{"compound": "TeAsCl", "system": "neutral Cl monovacancy in a sheet, 36-atom cell", "method": "HISS", "remark": "doubtful", "ionisation energy [eV]": 5.94}
{"compound": "AlB2N2P", "space_group": "I-4m2", "system": "(100) face, 7.4 Å film", "method": "hybrid DFT (HSE06)", "ionisation energy [eV]": 4.87}
{"compound": "BiYSe", "space_group": "P4/nmm", "system": "(100) face, 4.2 Å film", "method": "DFT (PBEsol)", "ionisation energy [eV]": 4.77}
{"compound": "MgLa2PtO6", "space_group": "P21/c", "system": "(010) surface, 11.3 Å film", "method": "hybrid DFT (HSE06)", "ionisation energy [eV]": 6.07}
{"compound": "At", "space_group": "Cmce", "system": "two-dimensional (2D) nanosheet, 4 layers", "method": "PBEsol+D3(BJ)", "ionisation energy [eV]": 5.73}
{"compound": "LiSnAs", "space_group": "R-3m", "system": "(10-11) surface, 3.6 Å film", "method": "GAM", "ionisation energy [eV]": 3.71}
{"compound": "GeS", "system": "two-dimensional (2D) nanosheet", "method": "DFT (r2SCAN)", "remark": "doubtful", "ionisation energy [eV]": 6.74}
{"compound": "Sn3Ge2Si", "space_group": "Cm", "system": "(010) face, 8.6 Å film, hydrogen-capped", "method": "hybrid DFT (HSE06)", "remark": "doubtful: this k-mesh is coarse for a metal", "ionisation energy [eV]": 4.94}
{"compound": "W2Mo3S9Se", "system": "sheet", "method": "DFT (PBEsol)", "remark": "doubtful", "ionisation energy [eV]": 5.71}
{"compound": "A-type Y2O3", "space_group": "P-3m1", "system": "(10-11) surface, 5.5 Å film", "method": "DFT (PBEsol)", "ionisation energy [eV]": 2.87}
{"compound": "IrF3", "space_group": "R-3c", "system": "(10-10) face, 7.1 Å film", "method": "DFT (r2SCAN)", "ionisation energy [eV]": 6.31}
{"compound": "ZnTeMoO6", "space_group": "P2_12_12", "system": "two-dimensional (2D) nanosheet, 2 layers", "method": "DFT (LDA)", "ionisation energy [eV]": 8.11}
{"compound": "Ca2PF", "space_group": "Pmmn", "system": "(010) face, 10.6 Å film", "method": "DFT (PBEsol)", "ionisation energy [eV]": 2.26}
{"compound": "AlIn4PSb4", "space_group": "Imm2", "system": "(010) face, 11.2 Å film", "method": "r2SCAN+SOC", "ionisation energy [eV]": 4.67}
{"compound": "SnSe", "system": "(110)-oriented slab, about 8 Å thick", "method": "DFT (PBEsol)", "ionisation energy [eV]": 4.56}
{"compound": "ScOBr", "system": "two-dimensional (2D) nanosheet", "method": "hybrid DFT (HSE06)", "ionisation energy [eV]": 8.09}
{"compound": "SnMgSr", "space_group": "Pnma", "system": "(001) face, 13.1 Å film", "method": "PBEsol+D3(BJ)", "ionisation energy [eV]": 1.72}
{"compound": "Sn3CdSe4", "space_group": "R-3m", "system": "(10-10) face, 4.8 Å film", "method": "DFT (PBEsol)", "ionisation energy [eV]": 4.59}
{"compound": "SnZrBr6", "space_group": "R-3", "system": "(11-20) surface, 6.8 Å film", "method": "DFT (r2SCAN)", "ionisation energy [eV]": 6.97}
{"compound": "LaCN2F", "space_group": "P2_1/m", "system": "(110) face, 12.6 Å film", "method": "SCAN+rVV10", "ionisation energy [eV]": 5.54}
{"compound": "MnRbCs2O4", "space_group": "Imm2", "system": "(100) face, 6.3 Å film", "method": "DFT (r2SCAN)", "ionisation energy [eV]": 2.95}
{"compound": "SrPdTe", "space_group": "I41md", "system": "(110) surface, 14.1 Å film", "method": "DFT (r2SCAN)", "ionisation energy [eV]": 3.74}
{"compound": "In5Cl3I2", "space_group": "C2/m", "system": "(100) face, 6.3 Å film", "method": "WC", "ionisation energy [eV]": 4.73}
{"compound": "SrAlSiH", "space_group": "P3m1", "system": "(11-20) surface, 12.6 Å film", "method": "DFT (r2SCAN)", "ionisation energy [eV]": 4.16}
{"compound": "In2S2Se", "space_group": "R-3m", "system": "two-dimensional (2D) nanosheet, 1 layer", "method": "HSEsol", "ionisation energy [eV]": 7.04}
{"compound": "Cd3MgS2Se2", "space_group": "R3m", "system": "(11-20) face, 10.5 Å film", "method": "AM05", "ionisation energy [eV]": 5.65}
{"compound": "Ga2SSeTe", "space_group": "Cm", "system": "(010) face, 5.8 Å film", "method": "DFT (PBEsol)", "ionisation energy [eV]": 5.57}
{"compound": "Cd2KRbAs2", "space_group": "P-3m1", "system": "(11-20) face, 11.3 Å film", "method": "DFT (PBEsol)", "ionisation energy [eV]": 3.92}
{"compound": "baddeleyite (ZrO2)", "system": "(001) face, 5.2 Å film", "method": "HSE06@PBE", "ionisation energy [eV]": 8.31}
{"compound": "Bi2CaS4", "system": "two-dimensional (2D) nanosheet", "method": "DFT (LDA)", "ionisation energy [eV]": 6.59}
{"compound": "WZn2O4", "space_group": "C2/c", "system": "(001) face, 8.7 Å film", "method": "DFT (PBEsol)", "remark": "doubtful: the cells may differ in a second way, such as a distortion that only some of them made, so their differences needn't come from the stated change", "ionisation energy [eV]": 5.22}
{"compound": "Na2KCsTe2", "space_group": "P-3m1", "system": "(10-10) face, 13.9 Å film", "method": "DFT (r2SCAN)", "ionisation energy [eV]": 4.12}